- tetrataenite (NiFe), +3% strain along [100], no Poisson relaxation: DFT-r2SCAN calculated band gap E$_g$ 0.0 eV
- Ti3Cu2 (I4/mmm), at 4 GPa: HSE03 calculated band gap E$_g$ 0.0 eV
- tetragonal strontium carbide (I4/mmm, No. 139), -2.4% (110) biaxial strain: GLLB-SC calculated min. direct gap 4.323 eV
- YZn$_2$Ge (P4/mmm, No. 123), +1.6% (001) biaxial strain: DFT-HSE06 average volume per atom 19 Å^3/atom
- coesite (SiO2) (C2/c), +2.4% biaxial strain in the (100) plane, other dimensions held: DD-r2SCANH calculated band gap E$_g$ 10.0 eV; vs experiment: unstrained SiO2 (quartz, P3121): band gap 9.0 eV (approximate)
- In$_4$GaAs$_5$ (I$\bar{4}$, No. 82): SCAN (remark: doubtful: it includes the strain energy of another functional's geometry) formation energy from the elements -0.3 eV/atom
- BaSrCa2O2Te2 (P3m1), +3.6% biaxial strain in the (0001) plane: DFT-HSE06 calculated band gap E$_g$ 3.2 eV
- ZrTi3N4O2 (Cm): r2SCAN+rVV10 direction-averaged hole mass m$_h$ (harmonic mean) 0.361 mₑ
- MgHgTe$_2$ (I$\bar{4}$2d, No. 122): DFT-r2SCAN average volume per atom 35 Å^3/atom
- Cd$_3$Sc$_3$Sb$_3$SeS$_2$ (Cm, No. 8): DFT-PBEsol calculated min. direct gap 0.496 eV
- Al$_5$N$_2$P$_2$Sb (R3m, No. 160), uniaxially strained by +1.5% along [11$\bar{2}$0]: r2SCAN+SOC (remark: doubtful) mean density of states in a window of roughly ±0.2 eV centred on E$_F$ 0.161 states/eV per atom
- selenium disulfide (C2, No. 5), uniaxially strained by +0.5% along [010]: rev-vdW-DF2 (remark: doubtful: it relaxed to a cell whose proportions differ from the given one's by over 8%) average volume per atom 24 Å^3/atom
- Zr$_2$NiS$_4$ (Cm, No. 8): AM05+U average volume per atom 18 Å^3/atom
- vanadium diantimonide (I4/mcm, No. 140), lattice parameters set to FeSb$_2$ values: MACE-MPA-0 (machine-learned potential) (remark: without LO-TO splitting) highest Γ-point phonon frequency 206 cm⁻¹
- HfZrGeP (R3m, No. 160): DFT-r2SCAN (remark: doubtful) basal-plane ρ$_e$-ph at 300 K 124.1 micro-ohm cm, phonon-induced electrical resistivity in the c direction at 300 K 177.1 micro-ohm cm, dimensionless electron–phonon coupling λ$_{el}$-ph 1.270, conduction-electron mean free path at 300 K 1.486 nm
- MoRu (Pmma, No. 51): DFT-PBEsol mean density of states in a window of roughly ±0.2 eV centred on E$_F$ 1.222 states/eV per atom, Fermi-surface average of v$_F$ 3.604 10⁵ m/s